Computed values

At the PBEsol level, the band of the symmetric N-C stretch of CH3 bonded to N (mixed with the N-N stretch of NH bonded to Hf and N; one mode per cell) at the reacting site after the step O-HfCl3* + Me2NNH2 → O-HfCl2(NHNMe2)* + HCl (earlier: HfCl4 binds at O-H and loses Cl as HCl) on α-cristobalite SiO2(101) surface with 4.9 single silanol groups per nm² (supercell cross-section 1.6 nm²) (remark: not checked against measurements; the product may have lower forms) shows an infrared intensity (per cell, field normal to the surface) of 16 km/mol.